formula	case	method	remark	result
gallium(III) antimonide	Nb_Ga center, Δμi = 0 for all elements, relative to the elemental phases	HSE06	an unsure finite-size correction; a hybrid suits this metal reservoir poorly; not checked against measurements	formation energy for EF in the middle of the band gap 2.14 eV; lowest-formation-energy charge state at midgap 0.00 e; defect formation energy at the valence band maximum (q = 0) 2.14 eV
rhombohedral yttrium oxide fluoride	Ar_i center, Δμi = 0 for all elements, relative to the elemental phases	rev-vdW-DF2 with HSE06 band edges	a lower state may be missing; not checked against measurements	formation energy for EF in the middle of the band gap 4.42 eV; lowest-formation-energy charge state at midgap 0.00 e